Relaxed structures from a DFT study of a Ge vacancy near the interface of pseudomorphic Ge on Si(001)

They can include metastable forms and reference structures, such as a clean host or a free molecule. Learned potentials proposed many of the starting structures, and made any amorphous part.

A periodic cell (Ge239Si240), relaxed in HSE06:
479
Lattice="12.174 12.174 0 -12.174 12.174 0 0 0 33.8162" pbc="T T T"
Ge -0.611 1.825 0.7
Ge 3.043 3.043 0.701
Ge -1.829 5.479 0.701
Ge 1.825 6.697 0.701
Ge -6.7 7.915 0.701
Ge 5.479 7.915 0.7
Ge -3.045 9.131 0.699
Ge 0.607 10.351 0.701
Ge -7.913 11.563 0.701
Ge 4.26 11.569 0.702
Ge -4.261 12.783 0.699
Ge 7.911 12.786 0.698
Ge -0.606 13.999 0.701
Ge 3.044 15.22 0.705
Ge -5.477 16.435 0.701
Ge 6.692 16.436 0.703
Ge -1.824 17.652 0.703
Ge 1.824 18.868 0.705
Ge -3.043 21.302 0.698
Ge 0.608 22.519 0.702
Ge -1.223 3.65 2.164
Ge 2.434 4.87 2.165
Ge 6.091 6.09 2.164
Ge -2.439 7.305 2.165
Ge 1.215 8.525 2.164
Ge -7.306 9.739 2.171
Ge 4.87 9.742 2.164
Ge -3.653 10.957 2.164
Ge 8.521 10.957 2.157
Ge 0 12.175 2.171
Ge 12.172 12.172 2.164
Ge -8.521 13.389 2.164
Ge 3.652 13.394 2.171
Ge -4.867 14.608 2.165
Ge 7.299 14.608 2.168
Ge -1.21 15.825 2.167
Ge 2.434 17.044 2.173
Ge 6.078 18.263 2.167
Ge -2.43 19.48 2.168
Ge 1.217 20.694 2.171
Ge 0.604 4.26 3.621
Ge 4.264 5.479 3.621
Ge -4.27 6.7 3.622
Ge -0.613 7.917 3.623
Ge 3.042 9.134 3.622
Ge -5.475 10.345 3.628
Ge 6.698 10.355 3.621
Ge -1.831 11.569 3.628
Ge 10.344 11.558 3.621
Ge -10.348 12.78 3.622
Ge 1.825 12.788 3.632
Ge -6.693 13.997 3.623
Ge 5.476 14 3.636
Ge -3.036 15.214 3.622
Ge 9.124 15.215 3.626
Ge 0.609 16.436 3.637
Ge 4.259 17.651 3.637
Ge -4.256 18.873 3.626
Ge -0.608 20.088 3.636
Ge 3.043 21.299 3.632
Ge 1.213 2.432 5.079
Ge -3.668 4.872 5.078
Ge -0.005 6.09 5.079
Ge 3.655 7.308 5.079
Ge -4.868 8.521 5.096
Ge 7.316 8.535 5.08
Ge -1.226 9.741 5.088
Ge -9.744 10.954 5.087
Ge 2.438 10.96 5.087
Ge -6.08 12.172 5.088
Ge 6.085 12.171 5.096
Ge -2.438 13.392 5.096
Ge 9.726 13.379 5.08
Ge 1.214 14.61 5.102
Ge -7.301 15.824 5.079
Ge 4.864 15.825 5.101
Ge -3.638 17.042 5.078
Ge 0.004 18.263 5.101
Ge 3.654 19.478 5.102
Ge -1.217 21.917 5.096
Ge -0.62 1.814 6.529
Ge 3.04 3.049 6.535
Ge -1.844 5.488 6.529
Ge 1.828 6.691 6.535
Ge 5.488 7.926 6.529
Ge 0.605 10.357 6.538
Ge -7.911 11.557 6.538
Ge -5.462 16.426 6.529
Ge -6.69 7.912 6.565
Ge -3.043 9.131 6.564
Ge 9.132 9.137 6.562
Ge 4.261 11.557 6.561
Ge -4.263 12.783 6.564
Ge 7.91 12.777 6.562
Ge -0.616 14.001 6.565
Ge 3.039 15.215 6.57
Ge 6.693 16.437 6.56
Ge -1.825 17.651 6.56
Ge 1.829 18.873 6.57
Ge 0.607 22.531 6.561
Ge -0.006 0.014 8.021
Ge -1.253 3.645 7.961
Ge 2.434 4.87 8
Ge -6.077 6.088 8.032
Ge -2.427 7.299 8.021
Ge 1.218 8.527 7.986
Ge -7.305 9.745 8.02
Ge 4.874 9.726 8.021
Ge -3.653 10.957 8.03
Ge 8.521 10.957 8.037
Ge 0 12.169 8.02
Ge -8.524 13.387 7.986
Ge 3.651 13.381 8.027
Ge -4.879 14.615 8.021
Ge 7.301 14.608 8.021
Ge -1.229 15.826 8.032
Ge 2.434 17.044 8.035
Ge -6.053 18.269 7.961
Ge -2.433 19.48 8.021
Ge 1.217 20.707 8.027
Ge 0.562 4.247 9.406
Ge 4.306 5.493 9.406
Ge -3.042 3.05 9.475
Ge -4.247 6.703 9.498
Ge -0.58 7.906 9.466
Ge 3.032 9.108 9.465
Ge -9.132 9.155 9.49
Ge 6.691 10.336 9.498
Ge -5.49 10.365 9.49
Ge -1.816 11.549 9.49
Ge 10.351 11.578 9.498
Ge -10.338 12.806 9.465
Ge 1.827 12.759 9.49
Ge -6.726 14.008 9.466
Ge 5.479 14.001 9.486
Ge -3.059 15.211 9.498
Ge 0.603 16.424 9.494
Ge 4.265 17.664 9.494
Ge -4.264 18.863 9.475
Ge -0.611 20.086 9.486
Ge 1.244 2.487 10.906
Ge 0.053 6.065 10.905
Ge 3.624 7.253 10.906
Ge -4.873 8.539 10.949
Ge -1.196 9.709 10.947
Ge 2.449 10.922 10.948
Ge -9.754 10.992 10.948
Ge -6.11 12.205 10.947
Ge -2.432 13.375 10.949
Ge 1.228 14.59 10.95
Ge -7.359 15.849 10.905
Ge 3.64 19.498 10.95
Ge -3.612 4.876 10.958
Ge 7.274 8.491 10.958
Ge 6.101 12.181 10.951
Ge 9.768 13.423 10.958
Ge 4.888 15.835 10.951
Ge -3.694 17.038 10.958
Ge -0.02 18.253 10.951
Ge -1.233 21.907 10.951
Ge -0.55 1.873 12.403
Ge 2.877 3.542 12.379
Ge -1.751 5.484 12.402
Ge 1.991 6.198 12.379
Ge 5.418 7.867 12.403
Ge -6.728 8.002 12.408
Ge -3.035 9.125 12.408
Ge 9.106 9.107 12.408
Ge 0.683 10.146 12.411
Ge 4.276 11.553 12.408
Ge -7.989 11.767 12.411
Ge -4.271 12.788 12.408
Ge 7.936 12.807 12.408
Ge -0.578 13.911 12.408
Ge 3.059 15.216 12.407
Ge -5.555 16.43 12.402
Ge 6.716 16.48 12.409
Ge -1.848 17.608 12.409
Ge 1.809 18.872 12.407
Ge 0.592 22.535 12.408
Ge 1.327 8.202 13.832
Ge -8.633 13.712 13.832
Ge 0.007 0.027 13.864
Ge -0.894 3.764 13.89
Ge 5.762 5.976 13.89
Ge -6.096 6.149 13.86
Ge -2.408 7.297 13.863
Ge 4.861 9.713 13.864
Ge -7.372 9.867 13.855
Ge -3.653 10.957 13.861
Ge 8.521 10.957 13.864
Ge 0.066 12.047 13.855
Ge 3.714 13.4 13.863
Ge -4.897 14.617 13.863
Ge 7.433 14.677 13.869
Ge -1.21 15.765 13.86
Ge 2.434 17.044 13.862
Ge -2.565 19.411 13.869
Ge 1.155 20.688 13.863
Ge -2.84 3.119 15.31
Ge -4.249 6.711 15.316
Ge -0.563 7.859 15.321
Ge 3.045 9.059 15.322
Ge 6.69 10.339 15.317
Ge -5.502 10.37 15.314
Ge -1.804 11.543 15.314
Ge 10.352 11.575 15.317
Ge 1.869 12.763 15.313
Ge -10.351 12.855 15.322
Ge 5.567 14.031 15.314
Ge -6.743 14.055 15.321
Ge -3.057 15.203 15.316
Ge 0.606 16.42 15.316
Ge 4.262 17.668 15.316
Ge -4.466 18.795 15.31
Ge -0.699 20.057 15.314
Ge 2.999 21.325 15.313
Ge 1.108 4.43 15.351
Ge 3.76 5.309 15.351
Ge 1.242 2.484 16.823
Ge -3.618 4.884 16.779
Ge 0.051 6.068 16.824
Ge 3.626 7.255 16.823
Ge -4.875 8.536 16.775
Ge 7.275 8.501 16.78
Ge -1.19 9.713 16.769
Ge 2.44 10.92 16.77
Ge -9.746 10.994 16.77
Ge -6.116 12.201 16.769
Ge 6.102 12.177 16.778
Ge -2.43 13.378 16.775
Ge 9.767 13.413 16.78
Ge 1.225 14.591 16.774
Ge -7.357 15.846 16.825
Ge 4.887 15.837 16.776
Ge -3.688 17.03 16.779
Ge -0.019 18.251 16.776
Ge 3.644 19.497 16.774
Ge -1.234 21.911 16.778
Si -0.6 1.852 18.201
Si -1.804 5.471 18.201
Si -6.697 7.915 18.182
Si 5.468 7.888 18.201
Si -3.034 9.128 18.173
Si 9.114 9.12 18.178
Si 0.613 10.348 18.193
Si -7.919 11.566 18.193
Si 4.266 11.553 18.173
Si -4.272 12.786 18.173
Si 7.928 12.794 18.178
Si -0.609 13.999 18.182
Si 3.053 15.213 18.174
Si -5.502 16.443 18.201
Si 6.718 16.436 18.177
Si -1.85 17.652 18.177
Si 1.815 18.875 18.174
Si 0.602 22.535 18.173
Si 1.815 6.734 18.267
Si -9.121 15.18 18.267
Si 0.004 0.009 19.538
Si -6.078 6.087 19.53
Si -2.423 7.309 19.538
Si -7.304 9.737 19.539
Si 4.864 9.732 19.538
Si -3.653 10.957 19.524
Si 8.521 10.957 19.529
Si -0.002 12.177 19.539
Si 3.652 13.383 19.528
Si -4.883 14.605 19.538
Si 7.309 14.61 19.538
Si -1.228 15.827 19.53
Si 2.434 17.044 19.523
Si -2.441 19.478 19.538
Si 1.216 20.705 19.528
Si -1.22 3.655 19.567
Si 2.434 4.87 19.571
Si 1.209 8.553 19.592
Si -8.515 13.361 19.592
Si -6.086 18.259 19.567
Si 0.608 4.262 20.922
Si 4.26 5.478 20.922
Si -4.255 6.696 20.893
Si -0.62 7.925 20.923
Si 3.049 9.146 20.923
Si -5.474 10.345 20.894
Si 6.695 10.348 20.891
Si -1.832 11.569 20.894
Si 10.347 11.566 20.891
Si -10.355 12.768 20.923
Si 1.827 12.785 20.895
Si -6.686 13.989 20.923
Si 5.477 13.996 20.89
Si -3.051 15.218 20.893
Si 9.125 15.216 20.911
Si 0.605 16.438 20.884
Si 4.263 17.65 20.884
Si -4.257 18.872 20.911
Si -0.609 20.092 20.89
Si 3.041 21.303 20.895
Si 1.215 14.613 22.247
Si 4.867 15.825 22.247
Si 0.001 18.263 22.247
Si 3.653 19.475 22.247
Si 1.215 2.43 22.27
Si -3.656 4.872 22.26
Si -0.005 6.092 22.27
Si 3.653 7.31 22.27
Si -4.867 8.521 22.253
Si 7.305 8.528 22.259
Si -1.229 9.751 22.268
Si -9.742 10.943 22.269
Si 2.437 10.97 22.269
Si -6.077 12.163 22.268
Si 6.086 12.173 22.252
Si -2.439 13.393 22.253
Si 9.737 13.386 22.259
Si -7.301 15.822 22.27
Si -3.65 17.042 22.26
Si -1.218 21.915 22.252
Si -0.613 1.822 23.621
Si -1.831 5.479 23.622
Si 1.824 6.7 23.623
Si -6.696 7.912 23.608
Si 5.481 7.918 23.621
Si -3.05 9.134 23.622
Si 9.132 9.134 23.614
Si 0.606 10.354 23.618
Si -7.912 11.56 23.618
Si 4.264 11.573 23.62
Si -4.256 12.78 23.622
Si 7.91 12.78 23.614
Si -0.61 14.002 23.608
Si -9.13 15.214 23.623
Si 3.041 15.22 23.607
Si -5.475 16.435 23.622
Si 6.69 16.435 23.611
Si -1.822 17.653 23.611
Si 1.827 18.868 23.608
Si 0.604 22.514 23.62
Si -1.221 3.651 24.975
Si 2.434 4.87 24.976
Si 6.089 6.089 24.975
Si -2.438 7.307 24.976
Si 1.215 8.527 24.976
Si -7.304 9.734 24.973
Si 4.87 9.744 24.976
Si -3.653 10.957 24.982
Si 8.521 10.957 24.974
Si -0.002 12.18 24.973
Si 12.172 12.17 24.976
Si -8.521 13.387 24.976
Si 3.652 13.399 24.973
Si -4.868 14.607 24.976
Si 7.302 14.609 24.969
Si -1.216 15.827 24.969
Si 2.434 17.044 24.967
Si 6.084 18.261 24.969
Si -2.434 19.479 24.969
Si 1.216 20.689 24.973
Si 0.607 4.261 26.331
Si 4.261 5.479 26.331
Si -4.265 6.696 26.33
Si -0.611 7.915 26.332
Si 3.043 9.134 26.331
Si -5.481 10.348 26.334
Si 6.696 10.349 26.332
Si -1.824 11.566 26.334
Si 10.346 11.565 26.332
Si -10.349 12.78 26.331
Si 1.826 12.786 26.329
Si -6.695 13.999 26.332
Si 5.478 14.004 26.33
Si -3.041 15.218 26.33
Si 9.127 15.217 26.33
Si 0.609 16.435 26.327
Si 4.259 17.653 26.327
Si -4.259 18.871 26.33
Si -0.61 20.084 26.33
Si 3.042 21.302 26.329
Si 1.216 2.434 27.687
Si -3.655 4.87 27.687
Si -0.001 6.088 27.688
Si 3.652 7.306 27.687
Si -4.872 8.521 27.689
Si 7.305 8.522 27.688
Si -1.217 9.74 27.691
Si -9.74 10.954 27.687
Si 2.434 10.96 27.687
Si -6.089 12.174 27.69
Si 6.087 12.177 27.687
Si -2.434 13.393 27.689
Si 9.737 13.392 27.688
Si 1.218 14.611 27.687
Si -7.305 15.826 27.688
Si 4.869 15.829 27.687
Si -3.651 17.044 27.687
Si -0.001 18.259 27.687
Si 3.65 19.477 27.687
Si -1.219 21.911 27.687
Si -0.61 1.827 29.044
Si 3.042 3.044 29.044
Si -1.828 5.479 29.044
Si 1.826 6.696 29.044
Si -6.698 7.913 29.045
Si 5.478 7.913 29.044
Si -3.045 9.131 29.045
Si 9.13 9.13 29.045
Si 0.61 10.349 29.046
Si -7.916 11.565 29.046
Si 4.261 11.567 29.044
Si -4.261 12.783 29.045
Si 7.912 12.784 29.045
Si -0.608 14.001 29.045
Si 3.044 15.219 29.044
Si -5.478 16.435 29.044
Si 6.694 16.437 29.045
Si -1.826 17.651 29.045
Si 1.825 18.869 29.044
Si 0.607 22.521 29.044
Si -0.001 0 30.401
Si -1.219 3.654 30.401
Si 2.434 4.87 30.402
Si -6.089 6.088 30.403
Si 6.087 6.086 30.401
Si -2.436 7.305 30.403
Si 1.218 8.522 30.402
Si -7.307 9.739 30.402
Si 4.869 9.74 30.401
Si -3.653 10.957 30.402
Si 8.521 10.957 30.401
Si 0.001 12.175 30.402
Si -8.524 13.392 30.402
Si 3.652 13.393 30.401
Si -4.87 14.609 30.403
Si 7.303 14.61 30.402
Si -1.217 15.826 30.403
Si 2.434 17.044 30.402
Si -2.435 19.478 30.402
Si 1.216 20.695 30.401
Si -3.045 3.046 31.759
Si 0.607 4.261 31.76
Si 4.261 5.479 31.76
Si -4.263 6.697 31.761
Si -0.609 7.914 31.76
Si 3.044 9.132 31.761
Si -5.48 10.348 31.759
Si 6.695 10.349 31.759
Si -1.826 11.566 31.759
Si 10.347 11.565 31.759
Si -10.35 12.782 31.761
Si 1.827 12.784 31.759
Si -6.697 14 31.76
Si 5.477 14.002 31.76
Si -3.043 15.217 31.761
Si 0.609 16.435 31.761
Si 4.259 17.653 31.761
Si -4.261 18.868 31.759
Si -0.609 20.086 31.76
Si 3.041 21.304 31.759
Si 1.216 2.435 33.112
Si -3.655 4.87 33.113
Si -0.002 6.087 33.113
Si 3.652 7.305 33.113
Si -4.872 8.523 33.113
Si 7.304 8.521 33.11
Si -1.218 9.74 33.111
Si -9.74 10.955 33.113
Si 2.435 10.959 33.113
Si -6.088 12.174 33.111
Si 6.085 12.175 33.111
Si -2.433 13.391 33.113
Si 9.738 13.393 33.11
Si 1.22 14.609 33.113
Si -7.304 15.827 33.113
Si 4.868 15.828 33.113
Si -3.65 17.044 33.113
Si 0 18.26 33.113
Si 3.648 19.479 33.113
Si -1.217 21.913 33.111
